First-principles data

Within transition-state theory on ωB97M-V//r2SCAN+rVV10, the reaction O-H* + SiH3(NSi2H6) → O-SiH3* + disilazane (first ligand exchange) on amorphous SiO2 with 4.1 OH per nm² (1.45 nm² cell) (remark: r2SCAN+rVV10 missed its lab check on barriers; one patch of a glass that a learned potential made) is found to have a log10 of the reaction rate per free site in s⁻¹ from the gas at 1 Torr and 100 °C of 0.3, a log10 of the reaction rate per free site in s⁻¹ from the gas at 1 Torr and 200 °C of 0.1, a log10 of the reaction rate per free site in s⁻¹ from the gas at 1 Torr and 300 °C of -0.1, a log10 of the reaction rate per free site in s⁻¹ from the gas at 1 Torr and 400 °C of -0.1, a log10 of the surface reaction rate constant in s⁻¹, starting from the adsorbed state, at 100 °C of 3.3 and a log10 of the surface reaction rate constant in s⁻¹, starting from the adsorbed state, at 200 °C of 4.9.
The etch step (*Ge)(*Si)(*SiH)SiF + HF(g) → (*Si)(*SiH)SiF2 + *GeH (HF breaking the Si-Ge back bond; Ge in place of one of the site's Si neighbours) on Si(100)-(2×1) slab fully H-capped at the dimers, one H per dimer atom (1.18 nm² surface cell) was studied in transition-state theory on ωB97M-V//r2SCAN+rVV10 with a CCSD(T) cluster correction (remark: r2SCAN+rVV10 missed its lab check on barriers), where its log10 of the reaction rate per free site (s⁻¹) from the gas at 1 Torr and 25 °C equals -20.6, its log10 of the reaction rate per free site (s⁻¹) from the gas at 1 Torr and 250 °C equals -10.5, its log10 of the reaction rate per free site (s⁻¹) from the gas at 1 Torr and 600 °C equals -5.0, its log10 of the surface reaction rate constant in s⁻¹ at 25 °C, from the adsorbed state equals -16.1, its log10 of the surface reaction rate constant in s⁻¹ at 250 °C, from the adsorbed state equals -3.9 and its log10 of the surface reaction rate constant in s⁻¹ at 600 °C, from the adsorbed state equals 2.5.
The etch step (*N)2(*NH)GeF + HCl(g) → (*N)2GeClF···*NH2 (HCl adding across the Ge-N back bond (to *NH); Ge in place of the reacting Si atom) on β-Si3N4(0001) with 6.0 NH2 and 6.0 NH per nm² (1.50 nm² cell) was studied in transition-state theory on HSE06-D3(BJ)//r2SCAN+rVV10 with a ωB97M-V cluster correction (remark: r2SCAN+rVV10 missed its lab check on barriers; a higher saddle may lie on the way), where its log10 of the reaction rate per free site in s⁻¹ from the gas phase at 1 Torr and 250 °C equals -1.5 and its log10 of the reaction rate per free site in s⁻¹ from the gas phase at 1 Torr and 600 °C equals 0.2.
Within transition-state theory on r2SCAN+rVV10, the reaction PH3(g) + H* → PH2* + H2(g) (exchange with a surface group; the two bonds swap partners) at a surface Si atom on Si(001)-(2×1):H with a single Ge atom directly beneath the reaction site (2.36 nm² surface cell) (remark: not checked against measurements) is found to have a log10 of the reaction rate per free site in s⁻¹ from the gas at 1 Torr and 400 °C of -11.3, a log10 of the reaction rate per free site in s⁻¹ from the gas at 1 Torr and 600 °C of -8.0, a log10 of the reaction rate per free site in s⁻¹ from the gas at 1 Torr and 800 °C of -5.8 and a log10 of the reaction rate per free site in s⁻¹ from the gas at 1 Torr and 1000 °C of -4.3.